Task: estimate the DFT (PBE) result for a (11-20)-oriented 1T-palladium ditelluride surface (film thickness 10.1 Å).
Answer: work function 4.6 eV

Q: What does DFT (PBE) give for a (010)-oriented TiTaNbC3 surface (Imm2, no. 44) (film thickness 8.9 Å)?
A: The work function is 3.6 eV.

Task: estimate the RPBE result for a (0001)-oriented corundum-type titanium(III) oxide surface (R-3c, no. 167) (film thickness 4.6 Å).
Answer: work function 3.1 eV
In the lab, Ti2O3 (R-3c) shows a work function of 3.9 eV (single crystal, (10-12) face, UHV cleaved).

Task: estimate the DFT (PBE) result for a (10-10)-oriented Mg2PtSi surface (P63/mmc, no. 194) (film thickness 7.4 Å).
Answer: work function 3.6 eV